## O vacancy near the amorphous La2O3/amorphous SiO2 interface, 5.8 Å from interface 2 in a-La2O3, coordinated by 3 La
HISS results
remark: one site in one model; shallow levels aren't counted; a lower structure may be missing
lowest-formation-energy charge state with the Fermi level at the valence band edge of amorphous La2O3: 2 e
defect charge state with the Fermi level at the conduction band edge of amorphous La2O3: 0.00 e